{"formula": "V_Si near the Si₃N₄/Si(111) interface", "case": "4.6 Å into Si from interface 1, 4-fold Si-coordinated site", "xc": "TASK", "remark": "one site in one model; one charge is only metastable; a nearby site is lower; a lower state of another sort isn't counted; not converged with the cell's size; the same calculation in HSE06 missed its lab check", "E(-1/-2) − EV, with EV of Si [eV]": 1.14}
{"formula": "interstitial oxygen near the SiO₂/Si(110) heterointerface", "case": "3.2 Å into the amorphous SiO2 from interface 1, bonded to 2 Si at charge 0, bonded to 1 H + 1 Si at charge -2", "xc": "DFT-r2SCAN", "remark": "one site in one model; one charge is only metastable; its rebonding leaves an atom further out short of a bond; the defect moves or rebonds away from this site; not converged with the cell's size; the same calculation in HSE06 missed its lab check", "E(0/-2) − EV, with EV of Si [eV]": 1.23, "E(-1/-2) − EV, with EV of Si [eV]": 0.98}
{"formula": "V_Si near the HfSiO₄/Si(001) interface", "case": "site coordinated to 4 Si in the Si layer, 1.8 Å below its upper (001) interface with HfSiO₄ (interface 1)", "xc": "TASK", "remark": "one site in one model; a metastable level in HSE06; a nearby site is lower; a lower state of another sort isn't counted; the defect moves or rebonds away from this site; its rebonding leaves an atom further out short of a bond; not converged with the cell's size; the same calculation in HSE06 missed its lab check", "E(-1/-2) − EV, with EV of Si [eV]": 0.74}
{"formula": "interstitial O near the interface of Si2N2O on Si(001)", "case": "1.8 Å into the Si from interface 2, bonded to 2 Si at charge 0, bonded to 2 Si at charge -2", "xc": "DFT-r2SCAN", "remark": "one site in one model; one charge is only metastable; the same calculation in HSE06 missed its lab check", "E(0/-1) − EV, with EV of Si [eV]": 3.23, "E(0/-2) − EV, with EV of Si [eV]": 1.85}
{"formula": "P on the Si site near the interface of HfO₂ on Si(001)", "case": "distance from interface 1 0.4 Å, within Si, upper (001) face adjoining HfO₂", "xc": "DFT-r2SCAN", "remark": "one site in one model; one charge is only metastable; the same calculation in HSE06 missed its lab check", "E(0/-1) − EV, with EV of Si [eV]": -0.07}